When CuAg3Zn2Sn2S8 (space group P1) is calculated with PET-OMat-S (machine-learned potential), the modulus of rigidity (Hill average) is 17.96 GPa, the Young's modulus (Voigt–Reuss–Hill average) is 48.46 GPa, the highest Γ-point phonon frequency of the simulation cell is 335.6 cm-1, the formation energy referenced to the Pmc21 phases of Cu2ZnSnS4 and Ag2ZnSnS4 is 5.284 meV/atom, the νH is 0.349 and the longitudinal wave speed cL in a polycrystal is 4.101 km/s.

We ran r2SCAN on an As_Zn center in beta-zinc molybdate (1 out of 4) and found that its net spin magnetic moment per cell is 1 μB.

We ran HISS on Au5 Ca6 Pd1(0 1 0) (space group Cmmm, No. 65) (22.6 Å thick film) and found that its density of states within about 0.2 eV of the Fermi energy is 0.525 states/eV per atom.

When a Br_I center in copper(I) tetraiodomercurate(II) (space group P-42m, No. 111) (1 out of 16) is calculated with vdW-DF3-opt1 (remark: doubtful: it includes the strain energy of another functional's geometry), the energy of substitution is -0.1 eV.

We ran HSE06 on a neutral V_O center (site 1 of 4) in O8 Si3 Ti1 (space group C2, No. 5) (calculated in a cell of 24 atoms) and found that its calculated widest DOS gap near the Fermi level EF is 5.498 eV and its calculated gap between the highest occupied and lowest unoccupied levels is 5.498 eV.

When a (001) surface slab of Cu4 La3 Pt2 (~8 Å thick ({10-11} of the parent hexagonal lattice)) is calculated with HSE06, the calculated bandgap energy is 0.0 eV.

When As6 Cs1 Na15 Rb2 (space group P31m, No. 157) is calculated with TASK, the CBM effective mass is 0.23 m0.

When Ga3 Ni1 Si2 Y3(10-10) (space group P-62m, No. 189) (17.6 Å thick film) is calculated with r2SCAN, the surface energy per unit area is 1.1 J m⁻².

When Ni2 Se4 Zn1 (space group I4_1/amd, No. 141) is calculated with r2SCAN+rVV10, the density of states within about 0.4 eV of the Fermi energy is 0.608 states/eV per atom.

When La1 Mg6 Sc1 (space group P4/mmm, No. 123) is calculated with optB86b-vdW, the density of states within about 0.4 eV of the Fermi energy is 0.570 states/eV per atom.

We ran r2SCAN+rVV10 on a neutral S interstitial in Hg3Zn5SSe7 (space group Pm) (32-atom cell) and found that its calculated widest DOS gap near the Fermi level EF is 0.747 eV and its calculated gap between the highest occupied and lowest unoccupied levels is 0.747 eV.

We ran r2SCAN on Bi4 Cd3 K4 Sr1 (space group I-42m, No. 121) and found that its bulk modulus is 20 GPa.

We ran vdW-DF3-opt1 on the (010) surface of InGaS2 (space group P21/m) (9.2 Å film) and found that its valence band maximum below the vacuum level is 5.0 eV.

When the (101) surface of V6Ga2C (space group I4/mmm) (17.6 Å film) is calculated with r2SCAN+SOC, the density of states within about 0.2 eV of the Fermi energy is 0.771 states/eV per atom.

We ran HSE06+D3(BJ) on ordered In0.5Ga0.5Se0.875Te0.125 (space group Pm, No. 6) and found that its calculated widest DOS gap near the Fermi level EF is 1.249 eV and its calculated gap between the highest occupied and lowest unoccupied levels is 1.249 eV.

When a neutral Ag_Zn center in Ag8 La1 Zn4 (space group C2/m, No. 12) (calculated in a cell of 26 atoms) is calculated with PBEsol, the density of states within about 0.4 eV of the Fermi energy is 0.409 states/eV per atom.